Q: What does r²SCAN+rVV10 give for Au_Al in cubic ordered AlSb0.75As0.25 (#215) (ordered alloy)?
A: The nearest-neighbor Au-As distance (charge state +1) is 2.49 Å, the displacement of Au from the lattice site in charge state +1 is 0.22 Å, the nearest-neighbor Au-As distance (charge state -2) is 2.51 Å and the displacement of Au from the lattice site in charge state -2 is 0.11 Å.